Within optB88-vdW, WMoSe4 (space group P-6m2) is found to have a ΔHf of -0.60 eV/atom. TiRu (space group Pm-3m) (on the lattice of ScRu) was studied in revTPSS, where its density of states within about 0.2 eV of the Fermi energy equals 0.250 states/eV per atom and its average vF equals 6.389 10⁵ m/s.